Task: estimate the r²SCAN result for a (1 1 2) slab of CoIr (I41/amd).
Answer: work function φ 5.23 eV

Q: What does r²SCAN give for a (1 1 0) slab of OsIrAl2 (Fm-3m)?
A: The work function φ is 4.98 eV.

Q: What does GGA-PBEsol give for a (1 3 0) slab of Sc3Te (Cmcm)?
A: The work function φ is 3.34 eV.

Q: What does r²SCAN give for a (1 3 0) slab of Zr4BN2 (Cmcm)?
A: The work function φ is 3.43 eV.

Task: estimate the GGA-PBEsol result for a (10-10) slab of Hf3OsCu2 (P-3m1).
Answer: work function φ 3.71 eV

Q: What does r²SCAN give for a (1 0 0) slab of La2Pd2Ge (C2/c)?
A: The work function φ is 2.51 eV.

Task: estimate the GGA-PBEsol result for a (10-12) slab of GaTi3N2 (P63/mmc).
Answer: work function φ 3.47 eV

Q: What does r²SCAN give for a (3 1 1) slab of Sc5O7 (C2/m)?
A: The work function φ is 1.37 eV.

Task: estimate the r2SCAN+rVV10 result for a (1 1 0) slab of La3Si2O (C2/c).
Answer: work function φ 2.03 eV

Q: What does r2SCAN+rVV10 give for the (211) surface of CaB4 (P4/mbm)?
A: The work function φ is 4.08 eV.

Task: estimate the r²SCAN result for a (1 0 3) slab of NdCo2B2 (I4/mmm) (NM calculation).
Answer: work function φ 3.72 eV

Task: estimate the r²SCAN result for a (30-32) slab of Ag2Ga (P-62m).
Answer: work function φ 4.33 eV

Task: estimate the r²SCAN result for a (11-24) slab of δ-AuSn.
Answer: work function φ 4.67 eV

Task: estimate the r²SCAN result for the (11-20) surface of Ba3Sn2 (R-3).
Answer: work function φ 2.09 eV

Task: estimate the r2SCAN+rVV10 result for a (10-11) slab of Cu2FeSn3S8 (R-3m) (NM calculation).
Answer: work function φ 5.18 eV

Task: estimate the GGA-PBEsol result for the (510) surface of Zr3P (P42/n).
Answer: work function φ 3.49 eV

Q: What does r²SCAN give for the (01-18) surface of Zr3NbC4 (R-3m)?
A: The work function φ is 3.68 eV.

Q: What does r²SCAN give for a (20-21) slab of NaCu2S2 (P-3m1)?
A: The work function φ is 4.44 eV.

Task: estimate the r²SCAN result for a (2 0 -1) slab of Ni3Pt2 (P-1).
Answer: work function φ 5.09 eV

Task: estimate the r²SCAN result for the (010) surface of NbMo (Cmmm).
Answer: work function φ 4.56 eV

Task: estimate the r²SCAN result for a (1 1 4) slab of Ca3Au2Bi2 (Immm).
Answer: work function φ 3.75 eV

Task: estimate the r²SCAN result for a (2 1 0) slab of ScIrAl (Pnma).
Answer: work function φ 4.02 eV

Q: What does r²SCAN give for a (10-11) slab of Li3Ga2 (R-3m)?
A: The work function φ is 2.99 eV.

Q: What does r2SCAN+rVV10 give for a (0 1 3) slab of Fe4Ni3 (P-1)?
A: The work function φ is 5.00 eV.